According to r²SCAN+rVV10, the band of the bend of OH bonded to Si (mixed with the Si-O stretch of OH bonded to Si; motion of the slab's own bonds; the higher in wavenumber of 2 such; 2 modes per cell) at the reacting site after the step Y-O-H* + HfCl4 → Y-O-HfCl3* + HCl (earlier: YCp3 binds at O-H and loses Cp as CpH, then H2O replaces the grafted group's Cp with OH, releasing CpH (twice)) on hydroxylated α-cristobalite SiO2(101) (single silanols, 4.9 OH/nm²) (1.6 nm² supercell) (remark: one OH had gained or lost an atom beforehand, which the equation doesn't show; the product may have lower forms) has a contribution of the assigned motion to the band of 52 %.